Computed values

r2SCAN meta-GGA gives a substitutional Er impurity at the Sn site in inverse spinel dizinc stannate (space group P4₁22, no. 91) a QTAIM charge of the Er atom with the defect in the +1 charge state of 2.14 e and a QTAIM charge of the Er atom with the defect in the -1 charge state of 2.16 e.